DFT results

ZnCu₂SiTe₂S₂ (C2, #5), at 600 K
functional: DFT (r2SCAN)
median free path (heat carriers): 55 nm
median speed (heat carriers): 2.4 km/s
median lifetime (heat carriers): 21 ps

SnMgF₆ (R3̄, #148), at 600 K
functional: DFT (r2SCAN)
median free path (heat carriers): 7.6 nm
median speed (heat carriers): 2.7 km/s
median lifetime (heat carriers): 2.7 ps